Crystal  Symmetry  System  Functional  Remark  Result
ordered Mg0.125Zn0.875Se  No. 216  W in an interstitial position (W_i), chemically ordered alloy  DD-RSH-CAM  a lower state may be missing; this method missed its lab check on levels  ZPL of the conduction-band-to-defect transition (initial charge state +3) 1.94 eV; reorganization energy for electron capture by the q = +3 defect 0.30 eV; ⟨ħω⟩ (e⁻ capture, initial q = +3) 23 meV; lower-bound estimate of the Huang–Rhys parameter S for electron trapping in charge state +3 13.1; classical activation energy for non-radiative electron capture by a centre of charge +3 2.20 eV; emission peak energy for radiative electron capture in charge state +3 1.64 eV
h-BN  -  N-on-B antisite defect (NB), net spin moment: 1 μB for charge +1, 0 μB for charge 0  DD-r²SCAN  such values missed their lab check  emission linewidth at 0 K for hole capture by the 0 charge state 0.68 eV
SnS2  No. 164  1T phase, [2-1-10] uniaxial tensile loading, remaining stresses relaxed to zero  r²SCAN+rVV10  -  gap between the layers (at 12.5% tensile strain) 2.881 Å; gap between the layers (at 15% tensile strain) 2.842 Å
2H-MoS2  No. 194  complex formed by O incorporated on the S sublattice and Cl incorporated on the S sublattice (OS–ClS), C_3v-symmetric center with charge +1, 2H host at measured lattice parameters  HSE06  -  ⟨d(O–Mo)⟩ over 3 Mo neighbors of the defect O 2.043 Å
amorphous indium gallium zinc oxide with an atomic ratio of In:Ga:Zn = 5:1:6  -  In atom (bonded to 5 O; 2.41 Å from the defect) at interstitial H (charge +1; as a hydroxyl; nearest metals In at 2.4 Å, Zn at 2.5 Å, In at 2.6 Å, In at 2.7 Å and In at 3.0 Å)  LAK on r²SCAN geometries  such values missed their lab check, which had only other elements; a learned potential made the glass  indium-115 quadrupolar coupling C_Q 48 MHz
hydroxylated β-Ga2O3(010), with 5.8 terminal OH and 5.8 bridging OH per nm²  -  etch step *Ga + *OH + HF(g) + HF(g) → *Ga-F + HF(g) + H2O(g) (HF turning OH into H2O, with a second HF as the proton's relay), 1.37 nm² cell  r²SCAN+rVV10  the saddle covers only a later part of the step; charges from the smooth valence density  partial charge (Bader) on the reacting oxygen at the transition state -1.34 e
β-Si3N4(0001) covered with NH2 (6.0 nm⁻²) and NH (6.0 nm⁻²)  -  band of the torsion of NH2 bonded to Si (mixed with the wag of NH2 bonded to Si; one mode per cell) at the reacting site before the step N-H* + N-Hf(NH2)3* → (N)2Hf(NH2)2* + NH3 (earlier: HfCl4 binds at N-H and loses Cl as HCl, then NH3 replaces the grafted group's Cl with NH2, releasing HCl (three times)), cell area 1.5 nm²  r²SCAN+rVV10  such values missed their lab check in r2SCAN+rVV10  ω_harm 722 cm^-1
homogeneous gas reaction in which RhH(CO)3 oxidatively adds GeH4 to afford RhH2(GeH3)(CO)3  -  -  PBE0-D3(BJ)//ωB97X-D3(BJ)  the same calculation in ωB97M-V missed its lab check on transition metals' reaction enthalpies  ΔrH(298 K) -61.3 kJ/mol